DFT results

With HSE06, we obtain for Cl8CsRb2Tc [P2/m] a calculated smallest valence-to-conduction band separation at the same k-point of 1.81 eV.
Calculations on Al9CaMn3 [C2/m] with r2SCAN yield a ħω_p of 2.48 eV, a Fermi velocity vF (rms) of 3.12 ×10⁵ m/s, a figure of merit ρ0λ of 26.9 ×10⁻¹⁶ Ω m², a min. plasma freq. of 2.31 eV, a maximum plasma energy ħω_p of 2.58 eV and a resistivity scaling figure of merit ρλ for the best axis of 25.8 ×10⁻¹⁶ Ω m².
Calculations on Am8O8Sb3 [C2/m] with r2SCAN yield a ρλ figure of merit along the worst transport axis of 107 ×10⁻¹⁶ Ω m² and a degree of transport spin polarisation of -69 %.
With r2SCAN, we obtain for Al7CaCu2La2 [R-3m] an electric field gradient (EFG) Vzz at calcium nuclei of 1.19 ×10²¹ V/m², an EFG asymmetry parameter η at the Ca site of 0.00, a size of the Ca NMR quadrupolar coupling CQ of 1.17 MHz, a Ca NQR frequency ν_NQR (highest line) of 0.251 MHz, an electric field gradient (EFG) Vzz at lanthanum nuclei of -3.14 ×10²¹ V/m² and an EFG asymmetry parameter η at the La site of 0.00.
Calculations on BaGaLa [P4/nmm] with r2SCAN yield a perceptual lightness L* of 77, a CIE 1976 a* coordinate of 1, a CIE b* of -9 and a colour coordinate C* (CIELAB) of 9.
Calculations on LiFeP2O7 (lithium iron(III) diphosphate) [C2] with r2SCAN+U yield an effective hole mass 25° away from the [101] direction of 1.7 m_e, a b-axis hole effective mass of 9.3 m_e and an effective hole mass 4° away from the [10−1] direction of 13 m_e.
Calculations on Hf2FePtSb2 [I-42d] with r2SCAN yield an elastic constant C11 of 254 GPa, an elastic constant C12 of 106 GPa, an elastic constant C13 of 98.4 GPa, an elastic constant C33 of 261 GPa, an elastic constant C44 of 75.6 GPa and an elastic constant C66 of 72.7 GPa.
Calculations on LaAuZn2 [Cmcm] with r2SCAN yield an average Bader volume of La of 22.0 Å³, an average Bader volume of Au of 25.8 Å³ and an average Bader volume of Zn of 17.2 Å³.